Computed values

wurtzite AlN, sulfur–vacancy complex (SN–VAl), charge +1, spin 3/2, about Cs symmetry, nucleus: Al with 4 N at 1.88 to 1.89 Å, 1.88 Å from the atom with the most spin, mean of 2 alike, the lower in isotropic coupling's size of 2 such
functional: r2SCAN on HSE06 geometries
remark: the ground state is unsure; the isotropic part lacks core polarization
isotropic ²⁷Al hyperfine coupling a: -9.59 MHz
axial ²⁷Al hyperfine coupling b (A∥ = a + 2b): 0.23 MHz